First-principles data

At the r2SCAN level, MoNi9Zn2 (P4/mmm) shows a field gradient Vzz (Mo) of 2.37 ×10²¹ V/m², a field gradient's asymmetry (Mo) of 0.00, a quadrupole coupling size (Mo) of 1.26 MHz, a highest NQR line (Mo) of 0.378 MHz, a field gradient Vzz (Zn) of 0.32 ×10²¹ V/m² and a field gradient's asymmetry (Zn) of 0.00.
At the r2SCAN+U+rVV10 level, RbSn2VBr8 (P-1) shows a field gradient Vzz (Rb) of -2.40 ×10²¹ V/m², a field gradient's asymmetry (Rb) of 0.84, a quadrupole coupling size (Rb) of 7.75 MHz, a highest NQR line (Rb) of 4.31 MHz, a field gradient Vzz (Sn) of -8.16 ×10²¹ V/m² and a field gradient's asymmetry (Sn) of 0.22.